Relaxed structures from a DFT study of these cases:
- the sublimation Fe2(StBu)2(NO)4(s) → Fe2(StBu)2(NO)4(g); molecular crystal
- the sublimation 1/2 Fe2(StBu)2(NO)4(s) → FeC4H9N2O2S(g); molecular crystal
- gaseous Fe2(StBu)2(NO)4 in the saturated vapor over solid Fe2(StBu)2(NO)4; molecular crystal
- gaseous FeC4H9N2O2S in the saturated vapor over solid Fe2(StBu)2(NO)4; molecular crystal
- gaseous FeC4H9N2O2S, the monomer of Fe2(StBu)2(NO)4

They can include metastable forms, forms that only their symmetry keeps from distorting, and reference structures, such as a clean host or a free molecule. Many lattices were held, and may come from another functional.

The crystal (FeC4H9N2O2S), relaxed in rev-vdW-DF2 with the lattice free:
{"group": "C2/m", "cell": {"a": 11.766, "b": 12.435, "c": 5.732, "beta": 110.01}, "sites": [["C", "4i", 0.207, 0, 0.0991], ["C", "4i", 0.2144, 0, 0.369], ["C", "8j", 0.1562, 0.1017, 0.429], ["Fe", "4h", 0, 0.3943, 0.5], ["H", "4i", 0.1105, 0, 0.981], ["H", "8j", 0.0595, 0.1031, 0.3131], ["H", "8j", 0.163, 0.1042, 0.6252], ["H", "8j", 0.1982, 0.1748, 0.3865], ["H", "8j", 0.2489, 0.0718, 0.0522], ["N", "8j", 0.0688, 0.325, 0.753], ["O", "8j", 0.1103, 0.26, 0.911], ["S", "4i", 0.1269, 0.5, 0.4002]]}

A free molecule (8 C, 2 Fe, 18 H, 4 N, 4 O and 2 S atoms), relaxed in rev-vdW-DF2:
38
pbc="F F F"
H -1.723 -3.598 0.438
H -0.919 -3.859 2.011
H -2.7 -3.862 1.907
H -1.898 -0.52 3.498
H -1.022 -2.044 3.816
H -2.804 -2.042 3.717
H -3.008 -1.43 0.001
H -3.08 -0.166 1.257
H -3.953 -1.697 1.481
H 1.898 0.52 -3.498
H 1.022 2.044 -3.816
H 2.804 2.042 -3.717
H 1.723 3.598 -0.438
H 0.919 3.859 -2.011
H 2.7 3.862 -1.907
H 3.08 0.166 -1.257
H 3.008 1.43 -0.001
H 3.953 1.697 -1.481
O 2.083 1.963 2.445
O -2.327 2.33 1.823
O -2.083 -1.963 -2.445
O 2.327 -2.33 -1.823
N 1.28 1.444 1.742
N -1.457 1.673 1.356
N -1.28 -1.444 -1.742
N 1.457 -1.673 -1.356
S -0.157 -1.244 1.242
S 0.157 1.244 -1.242
C -1.783 -3.391 1.517
C -1.885 -1.601 3.296
C -3.027 -1.248 1.082
C 1.885 1.601 -3.296
C 1.783 3.391 -1.517
C 3.027 1.248 -1.082
C -1.84 -1.884 1.79
C 1.84 1.884 -1.79
Fe -0.053 0.934 0.929
Fe 0.053 -0.934 -0.929

A free molecule (8 C, 2 Fe, 18 H, 4 N, 4 O and 2 S atoms), relaxed in rev-vdW-DF2:
38
pbc="F F F"
H -1.658 -3.631 0.495
H -0.91 -3.835 2.104
H -2.686 -3.863 1.934
H -1.982 -0.467 3.455
H -1.103 -1.972 3.849
H -2.879 -1.992 3.683
H -2.948 -1.487 -0.055
H -3.086 -0.194 1.164
H -3.946 -1.73 1.394
H 1.836 0.667 -3.614
H 0.971 2.219 -3.798
H 2.754 2.193 -3.728
H 1.728 3.503 -0.325
H 0.837 3.853 -1.832
H 2.62 3.897 -1.818
H 2.969 1.211 -0.076
H 3.929 1.791 -1.455
H 3.155 0.195 -1.53
O 2.047 2.044 2.379
O -2.384 2.317 1.711
O -1.901 -2.189 -2.413
O 2.502 -2.37 -1.553
N 1.255 1.487 1.695
N -1.49 1.664 1.285
N -1.139 -1.601 -1.72
N 1.589 -1.705 -1.192
S -0.151 -1.232 1.288
S 0.157 1.173 -1.281
C -1.76 -3.392 1.564
C -1.95 -1.554 3.284
C -3.011 -1.278 1.02
C 1.836 1.73 -3.328
C 1.737 3.374 -1.417
C 3.026 1.223 -1.172
C -1.844 -1.879 1.79
C 1.815 1.893 -1.804
Fe -0.072 0.933 0.897
Fe 0.139 -0.996 -0.883

A free molecule (4 C, 1 Fe, 9 H, 2 N, 2 O and 1 S atoms, net moment 1 μB), relaxed in rev-vdW-DF2:
19
pbc="F F F"
H -2.863 0.099 -0.307
H -2.112 1.396 -1.274
H -2.272 -0.247 -1.954
H 1.403 0.02 -1.129
H 0.398 1.364 -1.731
H 0.227 -0.266 -2.438
H -1.423 -1.807 0.604
H 0.327 -1.855 0.251
H -0.853 -2.15 -1.052
O 2.111 2.619 3.62
O 3.338 -0.715 0.752
N 1.609 1.645 3.173
N 2.376 -0.435 1.388
S -0.459 0.984 1.037
Fe 1.198 0.358 2.223
C -2.067 0.324 -1.033
C 0.404 0.289 -1.5
C -0.655 -1.556 -0.143
C -0.687 -0.067 -0.488

A free molecule (4 C, 1 Fe, 9 H, 2 N, 2 O and 1 S atoms, net moment 1 μB), relaxed in rev-vdW-DF2:
19
pbc="F F F"
H -1.877 -0.046 0.263
H -1.824 0.146 -1.511
H -1.899 -1.484 -0.788
H 0.264 -0.548 -2.813
H 0.181 -2.169 -2.072
H 1.677 -1.204 -1.943
H 0.167 -0.97 1.51
H 1.63 -1.423 0.597
H 0.151 -2.414 0.464
O -1.01 0.924 3.197
O 1.884 4.184 1.825
N -0.786 1.514 2.192
N 1.02 3.542 1.333
S 0.817 1.144 -0.535
Fe -0.077 2.361 0.969
C -1.477 -0.471 -0.668
C 0.579 -1.148 -1.946
C 0.531 -1.382 0.559
C 0.049 -0.553 -0.634

A free molecule (4 C, 1 Fe, 9 H, 2 N, 2 O and 1 S atoms, net moment 1 μB), relaxed in rev-vdW-DF2:
19
pbc="F F F"
H -0.381 1.578 -1.12
H -1.975 0.777 -1.087
H -1.583 2.035 0.114
H -2.579 -0.808 0.818
H -2.156 0.454 2.007
H -1.389 -1.156 2.1
H 1.336 1.076 0.736
H 0.917 -0.08 2.031
H 0.138 1.524 1.973
O 2.145 -3.545 -2.566
O 2.034 1.013 -1.6
N 2.012 -2.418 -2.246
N 2.962 0.19 -1.773
S -0.046 -1.364 -0.441
Fe 1.603 -0.908 -1.757
C -1.17 1.189 -0.462
C -1.755 -0.382 1.41
C 0.516 0.69 1.357
C -0.629 0.134 0.505
